First-principles data

Crystal & Space group & System & Method & Remark & Result \\
\hline
amorphous InGaZnO$_4$ & - & Zn atom (bonded to 5 O; 3.95 Å from the defect) at interstitial H (charge -1; as a hydroxyl; nearest metals Ga at 2.7 Å, In at 2.8 Å, In at 2.8 Å, Zn at 2.9 Å and In at 2.9 Å) & LAK on r²SCAN geometries & such values missed their lab check; a learned potential made the glass; it may ionize in a larger cell; metals trap two of the electrons, and in HSE06 such forms are almost never as stable as charge +1 & quadrupole coupling C_Q of ⁶⁷Zn 20.6 MHz \\
sinoite (disilicon dinitride oxide) & - & substitutional B impurity at the N site ($\mathrm{B_{N}}$) & HSE06 hybrid DFT & - & emission width at 300 K (electron capture at charge 0) 0.73 eV \\
BuNH2 adsorbed on amorphous Al2O3 with 7.2 OH per nm² & - & associative (non-dissociative) adsorption at 0.90 nm⁻² & ωB97M-V//r²SCAN+rVV10 & not checked against measurements; one small patch, and a learned potential made the glass; the surface is metastable, as it has a lower form & adsorption energy (negative if bound) -1.74 eV \\
ruthenium & P6$_3$/mmc, No. 194 & free-standing (10$\bar{1}$0) slab, 1.41 nm thick,, 12 atomic planes, both surfaces ending in Ru 0.78 Å above the adjacent plane as cut & PBEsol on rescaled r²SCAN geometries & functionals differ widely on its moments & largest atomic magnetic moment 0.18 μB; lowest atomic magnetic moment (negative if opposed to the largest) 0.00 μB; net sum of the atomic magnetic moments (per 12-atom cell) 0.50 μB \\
amorphous hydrogenated silicon carbonitride (a-SiCN:H) containing 21 at.% hydrogen (Si$_{46}$N$_{32}$C$_{26}$H$_{28}$ model) & - & one NH3 molecule, one simulation cell's bottleneck, Si9C4N5 ring, centered 1.39 Å from the closest atom of the pristine glass, closest contact H···H = 1.69 Å & transition-state theory on r²SCAN+rVV10 & not checked against measurements; the glass is a bond-switching model; for the intact gas, which may also react with the glass; uncertain by an order of magnitude or more; a real film may be far more permeable & log10 of the permeability in mol/(m s Pa) (that cell's, dilute gas, 200 °C) -37.2; log10 of the permeability in mol/(m s Pa) (that cell's, dilute gas, 400 °C) -30.8 \\
Al(CH$_3$) adsorbed on Mo(321) & - & surface cell area 1.11 nm² & optB88-vdW//rev-vdW-DF2 & not checked against measurements & mean formation energy per adsorbate (0.9 per nm², against Al(s), CH4(g) and H2(g)) -1.18 eV; mean formation energy per adsorbate (3.6 per nm², against Al(s), CH4(g) and H2(g)) -1.16 eV; mean formation energy per adsorbate (4.5 per nm², against Al(s), CH4(g) and H2(g)) -1.12 eV; mean formation energy per adsorbate (5.4 per nm², against Al(s), CH4(g) and H2(g)) -1.09 eV; mean formation energy per adsorbate (8.1 per nm², against Al(s), CH4(g) and H2(g)) -0.98 eV; mean formation energy per adsorbate (9.0 per nm², against Al(s), CH4(g) and H2(g)) -0.87 eV \\
nitrogen-on-oxygen substitutional defect in amorphous indium-gallium-zinc oxide (In:Ga:Zn molar ratio of 2:1:2) & - & where the host O had one 1.90 Å bond to Ga and two bonds to In of 2.04 and 2.11 Å & r2SCAN meta-GGA & a learned potential made the glass; not checked against measurements, and a related check on crystals missed; a single hole may be bound too weakly; one site in one model & effective correlation energy U -0.21 eV \\
4H-SiC & P63mc & Al on Si's site, 4H polytype, charge 0, spin 1/2, on the hexagonal site of Si, about C1 symmetry, nucleus: Si with 4 C at 1.85 to 1.90 Å, 1.85 Å from the atom with the most spin, mean of 2 alike & PBEsol on HSE06 geometries & the cell is far too small for this state; sensitive to the k-mesh & net spin on the atom (in its Voronoi cell) 0.002 electrons \\
amorphous SiO$_2$ surface with an OH density of 4.1 nm⁻² & - & reaction [C2H3O2]* + Hf(NEtMe)4 → NEtMe* + [C2H3O2]Hf(NEtMe)3 (Hf(NEtMe)4 = tetrakis(ethylmethylamido)hafnium) at a full inhibitor layer of acetic acid (bound by AcOH + OH* → C2H3O2* + H2O; 3.4 per nm²), 1.45 nm² supercell & r²SCAN+rVV10 & not checked against measurements; one patch of a glass that a learned potential made; the slab has a lower form & reaction energy (from the separated reactants to the adsorbed products) -1.58 eV; reaction energy (from the separated reactants to the separated products) -0.64 eV \\
vacancy-compensated ZB Ga$_{0.75}$Sc$_{0.25}$N (2.08% of cation sites and 2.08% of N sites vacant) & - & fully relaxed, single Ga$_{35}$Sc$_{12}$N$_{47}$ SQS & DFT (PBEsol) & not checked against measurements & energy relative to the wurtzite phase 60.6 meV per formula unit \\
NbCl$_5$ on hydroxylated monoclinic HfO$_2$($\bar{1}$11) with 2.3 terminal and 2.3 bridging OH per nm² & - & associative (non-dissociative) adsorption at 0.76 nm⁻² & r²SCAN+rVV10 & a bond of the surface opens & deformation energy of the surface 2.50 eV; deformation energy of the adsorbate 1.78 eV; interaction energy of the deformed adsorbate and surface -7.20 eV; nonlocal dispersion term of the adsorption energy -0.66 eV; zero-point energy change on adsorption 0.03 eV; highest harmonic wavenumber of the adsorbate 390 cm-1 \\
elementary step CCCHCHCC* → CCHCHCC* + C* on NiAl(110) with mixed Al/Ni termination & - & - & rev-vdW-DF2 & - & C-C distance in the transition state (breaking bond) 2.16 Å; magnitude of the transition state's imaginary frequency (rigid slab) 149 cm-1; net Bader charge on the adsorbate in the transition state -3.65 e; zero-point correction to the forward barrier -0.03 eV \\
wz-AlN with a cation-site Lu concentration of 4.17% & - & fully relaxed, single Al$_{46}$Lu$_2$N$_{48}$ SQS & DFT-LDA & the same calculation in r2SCAN+rVV10 missed its lab check & optical permittivity perpendicular to c 4.59; optical permittivity along c 4.80 \\
monoclinic P21/c HfO$_2$ co-doped with Gd (3.12%) and Nb (3.12%) on the cation sublattice & - & fully relaxed, single Hf$_{30}$GdNbO$_{64}$ SQS & r²SCAN+rVV10 & - & mean Bader charge of Gd 2.19 e; mean Bader charge of Hf 2.72 e; mean Bader charge of Nb 2.88 e; mean Bader charge of O -1.36 e \\
triniobium octachloride & P$\bar{3}$m1, No. 164 & - & rev-vdW-DF2 & open d shells are described poorly without a U & shortest Cl-Cl distance 3.328 Å; shortest Cl-Nb distance 2.435 Å; shortest Nb-Nb distance 2.807 Å \\
H-passivated Si(100)-2×1 with each dimer atom bonded to one H & - & reaction PH3 → PH2* + H* (opening one of the surface's Si-Si bonds), in-plane cell area 1.18 nm², pressure of the gas 10 Pa & transition-state theory on ωB97M-V//r²SCAN+rVV10 & r2SCAN+rVV10 missed its lab check on sticking probabilities & Arrhenius activation energy of the reaction from the adsorbed state (250 °C) 1.78 eV; log10 of the rate constant of the reaction from the adsorbed state in s⁻¹ (250 °C) -5.8; log10 of the reverse rate constant in s⁻¹ (250 °C) -5.9; log10 of the forward rate per site in s⁻¹, ignoring the reverse reaction (250 °C) -13.9 \\
Cl at the fcc Rh Σ7 (321)[$\bar{1}$11] symmetric tilt GB & - & solute concentration at the boundary of 1 atom/0.81 nm² & RPBE & only its sign in r2SCAN was checked against measurements & Rice-Wang change in the work of separation per solute atom (negative if embrittling) (solute at its most stable site on either fracture surface) -3.58 eV \\
O-deficient, Mg-doped monoclinic HfO$_2$ (P21/c), 3.12% of cation sites holding Mg and 1.56% of O sites empty for charge neutrality & - & in-plane lattice fixed to the polar phase's (001) plane at +2% biaxial strain, most stable orientation of this phase, one Hf$_{31}$MgO$_{63}$ special quasirandom structure & HSE06 on r²SCAN+rVV10 geometries & not checked against measurements & computed band gap (counting any defect levels) 5.6 eV \\
a-Si$_3$N$_4$ with 4.3 NH$_2$/nm² and 4.3 NH/nm² & - & inhibitor layer of butyltrihydroxysilane (bound by Si(nBu)(OH)3 + NH2* → SiC4H11O3* + NH3), 1.16 nm² supercell & ωB97M-V//r²SCAN+rVV10 & r2SCAN+rVV10 missed its lab check on layers' densities and losses; one patch of a glass that a learned potential made; the slab has a lower form & reaction energy per added molecule (from 0 to 0.9 per nm²) -1.65 eV; reaction energy per added molecule (from 0.9 to 1.7 per nm²) -1.70 eV; reaction energy per added molecule (from 1.7 to 2.6 per nm²) -1.49 eV; reaction energy per added molecule (from 2.6 to 3.4 per nm²) -1.36 eV; reaction energy per added molecule (from 3.4 to 4.3 per nm²) -1.06 eV \\
HfO$_2$:(Lu,Ta) in the polar Pca2₁ phase, on 3.12% and 3.12% of cation sites respectively & - & fully relaxed, single Hf$_{30}$LuTaO$_{64}$ SQS & r2SCAN meta-GGA & not checked against measurements & Hill bulk modulus 218 GPa; Hill shear modulus 117 GPa \\
parallel-stacked bilayer WSe$_2$ along the AbA BcB → AbA CaC sliding path & - & biaxial strain of -2%, stacking sequence read from the bottom up, capital letters denote anions & DFT-LDA & the same calculation in r2SCAN+rVV10 missed its lab check & width of a shear domain wall (Frenkel-Kontorova model) 4.26 nm \\
La-substituted polar orthorhombic ZrO$_2$ with La on 6.25% of cation sites, having compensating vacancies on 1.56% and uncompensated vacancies on 3.12% of its O sites & - & fully relaxed, single Zr$_{30}$La$_2$O$_{61}$ SQS & r2SCAN meta-GGA & not checked against measurements; the gap is narrow, which makes responses unsure & mean static permittivity (at fixed strain) 27.4; mean optical permittivity 5.79; static permittivity along the long axis a (at fixed strain) 22.8; static permittivity along b (at fixed strain) 28.4; static permittivity along the polar axis c (at fixed strain) 31.1 \\
AlN(0001) with a mixed 3:1 NH$_2$:NH$_3$ termination, one group on every top Al atom & - & reaction N-H* + MoOF4 → N-MoOF3* + HF, 1.00 nm² supercell & HSE06-D3(BJ)//r²SCAN+rVV10 & r2SCAN+rVV10 missed its lab check on barriers; an unconfirmed saddle; other bonds change too; the polar slab has an unscreened field; the saddle may be that of another motion & transition-state energy (relative to the separated reactants) -0.54 eV \\
single Rh adatom at a square-microfacet (A-type) step on the Ir(111) surface & - & - & transition-state theory on PBEsol with r²SCAN+rVV10's prefactor & the same calculation in r2SCAN+rVV10 missed its lab check on barriers & rate per path of hopping on the terrace (25 °C) 2.7e+08 s⁻¹; rate per path of hopping on the terrace (100 °C) 1.7e+09 s⁻¹; rate per path of hopping on the terrace (250 °C) 1.4e+10 s⁻¹; rate per path of hopping on the terrace (400 °C) 4.6e+10 s⁻¹ \\
reaction Ti(C6H6)2* → Ti(cyclo[CCHCHCHCHCH])(C6H6)* + H* on Si-terminated C54-TiSi2(111) precovered with 15.4 Si per nm² & - & surface cell area 1.82 nm² & rev-vdW-DF2 & this method missed its lab check on clean surfaces' barriers; the surface itself rearranges; the barrier may be too high, as the path starts above the reactants' lowest state; the layer is metastable; the barrier may be too low, as DFT didn't follow the whole path & activation barrier from the adsorbed reactant 0.86 eV \\
CH$_3$CHO* → CH$_3$CO* + H* step on ruthenium/silicon-terminated CsCl-type RuSi(110) & - & - & harmonic transition-state theory on optB88-vdW//rev-vdW-DF2 & the same calculation in rev-vdW-DF2 missed its lab check on barriers & log10 of the forward rate constant in s⁻¹ (200 °C) 8.8; log10 of the forward rate constant in s⁻¹ (300 °C) 9.6; log10 of the forward rate constant in s⁻¹ (400 °C) 10.2; log10 of the backward rate constant in s⁻¹ (300 °C, per site at unit coverages) 7.4; log10 of the reaction probability per collision from the gas (300 °C) -1.4 \\
surface reaction SiCl$_3$F_ads → SiCl$_3$_ads + F_ads on CoSi(100), Co/Si termination & - & - & harmonic transition-state theory on RPBE//rev-vdW-DF2 & DFT didn't follow the whole path; the reactant is unbound in this method, so this means little & log10 of the forward rate constant in s⁻¹ (200 °C) 7.6; log10 of the forward rate constant in s⁻¹ (300 °C) 8.4; log10 of the forward rate constant in s⁻¹ (400 °C) 9.0 \\
pseudomorphic Ni on monolayer h-BN & - & - & r²SCAN+rVV10 & this method missed its lab check on wetting & energy per atom to add monolayer 1 from the unstrained bulk metal (negative if it wets) 1.41 eV; energy per atom to add monolayer 2 from the unstrained bulk metal -0.06 eV; energy per atom to add monolayer 3 from the unstrained bulk metal -0.01 eV; change in surface energy from the first monolayer, against the bulk metal 4.18 J/m²; binding energy per atom of the first monolayer against free atoms (positive if bound) 3.44 eV \\
Rh(CH3CH(CH2)CH3)F adsorbed on Al/Rh-terminated RhAl(110) & - & - & rev-vdW-DF2 & this method missed its lab check & formation energy (against Rh(s), CH4(g), HF(g) and H2(g)) 2.38 eV \\
clean Cu(111) & - & Cl atom (bonded to B, and to Cu of the surface; one of 3 alike) of intact adsorbed BCl3, adsorbate coverage of 1.14 per nm² & PBEsol ΔSCF on r²SCAN+rVV10 geometries & its lab check passed, but had no case like this & core-level Cl 2p3/2 binding energy (from the Fermi level, calibrated to one measured line) 199.16 eV \\
SiO2 on Si0.75Ge0.25(110) strained to Si & - & Si dangling bond (backed by three Si, a centre of the Pb family) near the interface, 0.9 Å into the Si0.75Ge0.25 from interface 1, total charge 0, reaction: Si• + H2 → Si-H + H & r²SCAN + transition-state theory with a kT/h prefactor & one path at one site in one model; the released atom ends up bonded, not free; the products have a lower arrangement; the same calculation in HSE06 missed its lab check & log10 of the zero-point-corrected reverse rate per second (at 125 °C) 6.6; log10 of the zero-point-corrected reverse rate per second (at 400 °C) 9.4 \\
gas-phase fragmentation of the CuCl(PH$_3$)⁻ anion to CuCl⁻ and neutral PH$_3$ & - & - & ωB97M-V//ωB97X-D3(BJ) & not checked against measurements & dissociation energy at 0 K 0.43 eV \\